DFT results

We ran BLYP on a neutral vacant zinc site (VZn) in Mg2CdZn2O5 (magnesium cadmium zinc oxide) (C2) (simulation box of 30 atoms) and found that its total spin magnetic moment of the cell is 2 μ_B and its highest spin moment of any atom is 0.358 μ_B.
We ran PBEsol on a neutral C vacancy in KBC4N4 (I41/a) (40-atom cell) and found that its total spin magnetic moment of the cell is 2 μ_B and its highest spin moment of any atom is 1.136 μ_B.
When a neutral F vacancy (site 1 of 3) in Na3AlF6 (P21/c) (40-atom cell) is calculated with PBEsol, the total spin magnetic moment of the cell is 1 μ_B and the highest spin moment of any atom is 0.052 μ_B.
When S substituting for Br in Sr3AsClBr2 (P4/mmm) (1 in 8) is calculated with PBEsol (remark: doubtful), the total spin magnetic moment of the cell is 0.238 μ_B and the highest spin moment of any atom is 0.017 μ_B.
We ran vdW-DF2 on a neutral native bromine interstitial (Br_i) in SrClBr (P4/nmm) (simulation box of 24 atoms) and found that its total spin magnetic moment of the cell is 1 μ_B and its highest spin moment of any atom is 0.380 μ_B.
We ran r2SCAN+D3(BJ) on neutral hydrogen at an interstitial site (H_i) in CdZn6S7 (cadmium zinc sulfide) (R3m) (simulation box of 42 atoms) (remark: doubtful: the moment doesn't fit the electron count, so bands are partly filled on this k-mesh) and found that its total spin magnetic moment of the cell is 0.875 μ_B and its highest spin moment of any atom is 0.158 μ_B.
We ran r2SCAN+D3(BJ)-ATM on a neutral vacant yttrium site (VY) (site 1 of 2) in Y3Sc2InN6 (yttrium scandium indium nitride) (P-3m1) (simulation box of 48 atoms) (remark: doubtful: the moment doesn't fit the electron count, so bands are partly filled on this k-mesh) and found that its total spin magnetic moment of the cell is 2.335 μ_B and its highest spin moment of any atom is 0.351 μ_B.
When W substituting for Ag in orthorhombic AgCNS (Pnnm) (12.5% W) is calculated with PBEsol (remark: doubtful), the total spin magnetic moment of the cell is 1 μ_B and the highest spin moment of any atom is 0.251 μ_B.
When a neutral Ni interstitial in K3NiO2 (P41212) (24-atom cell) is calculated with r2SCAN, the total spin magnetic moment of the cell is 4 μ_B and the highest spin moment of any atom is 0.840 μ_B.
When neutral hydrogen at an interstitial site (H_i) in W3VS5Se3 (P3m1) (simulation box of 36 atoms) is calculated with HSE06+D3(BJ), the total spin magnetic moment of the cell is 1.988 μ_B and the highest spin moment of any atom is 0.640 μ_B.
When a neutral Cs interstitial in CsC2O2 (C2/m) (40-atom cell) is calculated with r2SCAN, the total spin magnetic moment of the cell is 1 μ_B and the highest spin moment of any atom is 0.061 μ_B.
We ran BLYP on Sn substituting for In (next to 3 P and 1 Sb) in In3GaP2Sb2 (P3m1) (8.33% Sn) (remark: doubtful: the moment doesn't fit the electron count, so bands are partly filled on this k-mesh) and found that its total spin magnetic moment of the cell is 0.538 μ_B and its highest spin moment of any atom is 0.097 μ_B.